Calculations on tetrakis(ethylmethylamido)hafnium adsorbed on a full inhibitor layer of butylphosphonic acid (bound by BuPO3H2 + OH* → PC4H10O3* + H2O; 3.4 per nm²), less one molecule per cell, on a-SiO2 slab with 4.1 surface OH per nm² (simulation cell cross-section 1.45 nm²) with r²SCAN+rVV10 (remark: one patch of a glass that a learned potential made; the slab has a lower form) yield a d(N_ads–H_surf), shortest of 1.65 angstrom, a d_min(Hf_molecule–O_inhibitor) of 2.26 angstrom, a height of the precursor Hf atom above the topmost heavy atom of the undisturbed layer of -2.9 angstrom and a total Bader charge of the adsorbed molecule of 0.09 e.

With r²SCAN+rVV10, we obtain for tetrakis(dimethylamido)hafnium adsorbed on a full inhibitor layer of butanethiol (bound by BuSH + OH* → C4H9S* + H2O; 3.3 per nm²), less one molecule per cell, on a-HfO2 slab with 6.7 surface OH per nm² (simulation cell cross-section 1.19 nm²) (remark: one patch of a glass that a learned potential made) a d(N_ads–H_surf), shortest of 1.88 angstrom, a d(Hf_ads–O_surf), shortest of 2.38 angstrom, a height of the precursor Hf atom above the topmost heavy atom of the undisturbed layer of 0.4 angstrom and a total Bader charge of the adsorbed molecule of 0.04 e.